First-principles data

LiLa₂FeO₆ in No. 87 was studied in GGA-PBE, where its cell volume per atom equals 11.4 Å³/atom.
SrSnN₂ in No. 166 was studied in DD-r2SCANH with spin-orbit coupling, where its calculated bandgap energy equals 2.48 eV.
Au(AsF₆)F₂ in No. 2 was studied in r2SCAN+D4, where its density equals 5.01 g/cm^3 and its energy above the convex hull of competing phases equals 24 meV/atom.
elpasolite Cs2NaYBr6 in Fm-3m was studied in HSE, where its calculated bandgap energy equals 5.45 eV.